Computed values

With PW91, we obtain for Nb1 Si8 Ti2 V1 (#21) (remark: doubtful: it includes the strain energy of another functional's geometry) a formation energy from the elements of -0.5 eV atom⁻¹.

Calculations on As(Si) in palladium monosilicide (#198) (substituted fraction x = 1/16) with SevenNet-0 (machine-learned potential) yield a substitution energy of 0.5 eV.